Simulation summary

- EuHfN2 in Fd-3m, no. 227: r2SCAN atomic volume 14 Å^3/atom
- Rb2IrN2 in P-3m1, no. 164: r2SCAN atomic volume 25 Å^3/atom
- RbFeCl4 in P21, no. 4: r²SCAN+U+rVV10 D_calc 2.73 g/cm³
- Y2AlO3Cl3 in C2/m: HSE06 calculated band gap E_g 5.2 eV
- K3GaO3 in C2/m: r²SCAN+rVV10 atomic volume 17 Å^3/atom
- clinopyroxene MgFeSi2O6 in C2/c, no. 15: r²SCAN+U D_calc 3.72 g/cm³, formation energy with respect to competing phases 28 meV per atom
- CuBr in I4/m, no. 87: r²SCAN+D4 D_calc 5.88 g/cm³, formation energy with respect to competing phases 138 meV per atom; vs experiment: CuBr (zincblende, F-43m): density = 5.17 g/cm³
- Rb2AuSb in Cmcm: r²SCAN+rVV10 atomic volume 37 Å^3/atom
- YNi2Be3 in P6/mmm, no. 191: r2SCAN shear modulus 63 GPa, Young's modulus (Y) 164 GPa
- HoRhBi in Pnma, no. 62: PBE D_calc 11.67 g/cm³, formation energy with respect to competing phases 40 meV per atom, total density of states (TDOS) at E_F 0.592 per eV per atom
- K3P in P63/mmc, no. 194: DD-r²SCANH calculated band gap E_g 1.3 eV
- CrRuIrGe in F-43m, no. 216: PBE total magnetic moment per atom 0.8 μB/atom
- KAuBr3 in C2/m: HSE06 calculated band gap E_g 1.0 eV
- FeCoP in F-43m, no. 216, transition: Curie: PBE force theorem force-theorem Weiss temperature 615 K, spin-wave bandwidth (magnetic force theorem) 763 meV, spin-wave stiffness D from the magnetic force theorem 86 meV Å²
- Ta3Ni in Pm-3n, no. 223: PBE formation energy from the elements -0.1 eV atom⁻¹
- LiCu3HfS4 in P-43m, no. 215: PBE D_calc 4.71 g/cm³, formation energy with respect to competing phases 4 meV per atom, cohesive energy of the solid 4.25 eV atom⁻¹